Compound, Symmetry, Method, Phonon frequency ω of the mode with the highest Raman intensity [1/cm], Percentage share of the strongest Raman line in the spectrum's area, Scattering efficiency of the strongest Raman line [×10⁻⁹ per cm per sr], Spectrally integrated Raman efficiency (all bands) [×10⁻⁹ per cm per sr], Average electronic dielectric constant
PtSe2, R-3m, r2SCAN+rVV10 and r2SCAN, 178, 57, 28000, 48000, 14.42
CuInAl4S8, R3m, r2SCAN, 424, 23, 360, 1500, 6.36